[HSE06] β-Si3N4 (space group P6_3/m), point defect Ta(Si), charge 0, spin 1/2, about Cs symmetry, nucleus: N with 2 Si at 1.72 Å and 1 Ta at 2.01 Å, 2.01 Å from the atom with the most spin: isotropic part of the nitrogen-14 hyperfine tensor = -1.51 MHz, ¹⁴N anisotropic hyperfine constant b (A∥ = a + 2b) = 2.12 MHz, ¹⁴N nuclear quadrupole coupling constant = -1.66 MHz, quadrupolar asymmetry parameter ηQ = 0.85, site spin magnetisation (Voronoi-cell integration) = 0.050 electrons, atomic p spin population ρp (PAW sphere) = 0.019 electrons